First-principles data

PH3 adsorbed at the bare (110) facet of NiAl, molecular adsorption, coverage 1.08 nm⁻² by RPBE => shortest interfacial P-Ni bond, adsorbate P to substrate Ni 2.20 Å